Calculated properties

monoclinic Tb2O3 / r2SCAN meta-GGA / second-order elastic constant C46: 7.2 GPa
tetragonal Ta2Mo3 (P4/mmm) / r2SCAN meta-GGA / second-order elastic constant C11: 427 GPa / second-order elastic constant C12: 161 GPa / second-order elastic constant C13: 159 GPa / second-order elastic constant C33: 423 GPa / second-order elastic constant C44: 75.8 GPa / second-order elastic constant C66: 75.8 GPa
tetragonal Ca3Mg2Zn (P4/mmm) / r2SCAN meta-GGA / second-order elastic constant C11: 45.5 GPa / second-order elastic constant C12: 16.1 GPa / second-order elastic constant C13: 25.3 GPa / second-order elastic constant C33: 34.1 GPa / second-order elastic constant C44: 31.7 GPa / second-order elastic constant C66: 19.6 GPa
monoclinic BiPdIn2S6 (P2_1/m) / r²SCAN+rVV10 (remark: elastically unstable) / second-order elastic constant C44: 22.1 GPa / second-order elastic constant C55: 12.0 GPa / second-order elastic constant C66: -3.7 GPa / second-order elastic constant C15: 6.9 GPa / second-order elastic constant C25: -5.0 GPa / second-order elastic constant C35: -4.8 GPa
monoclinic Ca3Rh2Ga4 (C2/m) / r2SCAN meta-GGA / second-order elastic constant C44: 32.6 GPa / second-order elastic constant C55: 18.1 GPa / second-order elastic constant C66: 40.9 GPa / second-order elastic constant C15: 7.6 GPa / second-order elastic constant C25: -7.8 GPa / second-order elastic constant C35: -6.0 GPa
hexagonal NiCu (P-6m2) / r2SCAN meta-GGA / second-order elastic constant C11: 316 GPa / second-order elastic constant C12: 159 GPa / second-order elastic constant C13: 107 GPa / second-order elastic constant C33: 348 GPa / second-order elastic constant C44: 52.2 GPa
tetragonal IrAg2Zn5 (I4/mmm) / r2SCAN meta-GGA / second-order elastic constant C11: 181 GPa / second-order elastic constant C12: 92.8 GPa / second-order elastic constant C13: 117 GPa / second-order elastic constant C33: 156 GPa / second-order elastic constant C44: 77.3 GPa / second-order elastic constant C66: 49.3 GPa
rhombohedral Al2(SeO4)3 (R-3) / r2SCAN meta-GGA / second-order elastic constant C15: 2.7 GPa
monoclinic Cu4AuAl (C2/m) / r2SCAN meta-GGA / second-order elastic constant C11: 232 GPa / second-order elastic constant C12: 125 GPa / second-order elastic constant C13: 106 GPa / second-order elastic constant C22: 229 GPa / second-order elastic constant C23: 106 GPa / second-order elastic constant C33: 252 GPa
BaFe2O4 (Cmc21) / r²SCAN+U / second-order elastic constant C44: 33.1 GPa / second-order elastic constant C55: 30.3 GPa / second-order elastic constant C66: 32.5 GPa
tetragonal AgGa2Se4 (P-42m) / r²SCAN+rVV10 / second-order elastic constant C11: 61.0 GPa / second-order elastic constant C12: 48.9 GPa / second-order elastic constant C13: 28.5 GPa / second-order elastic constant C33: 57.5 GPa / second-order elastic constant C44: 14.3 GPa / second-order elastic constant C66: 22.3 GPa
triclinic Sr2NiIrO6 (P1) / r²SCAN+U / second-order elastic constant C45: 1.9 GPa / second-order elastic constant C46: 1.8 GPa / second-order elastic constant C56: 2.0 GPa
NiRuSi2 (P21) / r2SCAN meta-GGA / second-order elastic constant C44: 120 GPa / second-order elastic constant C55: 116 GPa / second-order elastic constant C66: 116 GPa / second-order elastic constant C15: 23.8 GPa / second-order elastic constant C25: -9.9 GPa / second-order elastic constant C35: 9.5 GPa
triclinic ZnPO3F (P-1) / r2SCAN meta-GGA / second-order elastic constant C45: -3.0 GPa / second-order elastic constant C46: 2.6 GPa / second-order elastic constant C56: -4.5 GPa
tetragonal HfZr4Co5 (P4/mmm) / r2SCAN meta-GGA / second-order elastic constant C11: 236 GPa / second-order elastic constant C12: 86.6 GPa / second-order elastic constant C13: 86.5 GPa / second-order elastic constant C33: 237 GPa / second-order elastic constant C44: 67.8 GPa / second-order elastic constant C66: 68.3 GPa
tetragonal SrAg2GeSi (I4mm) / r2SCAN meta-GGA / second-order elastic constant C11: 130 GPa / second-order elastic constant C12: 29.9 GPa / second-order elastic constant C13: 53.6 GPa / second-order elastic constant C33: 129 GPa / second-order elastic constant C44: 47.6 GPa / second-order elastic constant C66: 32.2 GPa
rhombohedral Mg2Au4AlSn (R-3m) / r2SCAN meta-GGA / second-order elastic constant C11: 143 GPa / second-order elastic constant C12: 85.1 GPa / second-order elastic constant C13: 71.7 GPa / second-order elastic constant C33: 104 GPa / second-order elastic constant C44: 12.0 GPa / second-order elastic constant C14: -15.0 GPa
MnAl5 (Pmma) / r2SCAN meta-GGA / second-order elastic constant C44: 44.3 GPa / second-order elastic constant C55: 54.5 GPa / second-order elastic constant C66: 58.1 GPa
monoclinic BiFeCr2O8 (C2/m) / r²SCAN+U / second-order elastic constant C44: 120 GPa / second-order elastic constant C55: 82.8 GPa / second-order elastic constant C66: 34.5 GPa / second-order elastic constant C15: 3.7 GPa / second-order elastic constant C25: -2.5 GPa / second-order elastic constant C35: -1.4 GPa
monoclinic NbS2Cl2 (C2/m) / r²SCAN+rVV10 / second-order elastic constant C11: 84.1 GPa / second-order elastic constant C12: 39.8 GPa / second-order elastic constant C13: 5.8 GPa / second-order elastic constant C22: 112 GPa / second-order elastic constant C23: 10.2 GPa / second-order elastic constant C33: 30.2 GPa
triclinic Er6CoBr10 (P-1) / r²SCAN+rVV10 / second-order elastic constant C24: -0.6 GPa / second-order elastic constant C25: -1.4 GPa / second-order elastic constant C26: -7.4 GPa / second-order elastic constant C34: -9.5 GPa / second-order elastic constant C35: -6.1 GPa / second-order elastic constant C36: 0.5 GPa
stibiocolumbite (NbSbO4) / r2SCAN meta-GGA / second-order elastic constant C11: 166 GPa / second-order elastic constant C12: 36.4 GPa / second-order elastic constant C13: 28.9 GPa / second-order elastic constant C22: 99.2 GPa / second-order elastic constant C23: 49.7 GPa / second-order elastic constant C33: 164 GPa
orthorhombic Mg5MnAu6 (Immm) / r2SCAN meta-GGA / second-order elastic constant C11: 159 GPa / second-order elastic constant C12: 82.9 GPa / second-order elastic constant C13: 42.3 GPa / second-order elastic constant C22: 122 GPa / second-order elastic constant C23: 85.0 GPa / second-order elastic constant C33: 160 GPa
ZnGa3As4 (I-42m) / r2SCAN meta-GGA / second-order elastic constant C11: 95.8 GPa / second-order elastic constant C12: 56.0 GPa / second-order elastic constant C13: 57.1 GPa / second-order elastic constant C33: 94.5 GPa / second-order elastic constant C44: 40.5 GPa / second-order elastic constant C66: 37.4 GPa